With PBEsol, we obtain for ordered Hg0.25Zn0.75S (Pm, #6) (at a pressure of 1.5 GPa) a d_max from Zn to its first coordination shell of 2.341 Å and a relative volume change of -1.961 %.
With PET-OMat-S (machine-learned potential), we obtain for Fe2CoMn (P2/m, #10) (remark: without LO-TO splitting) a highest Γ-point phonon frequency of 306 1/cm.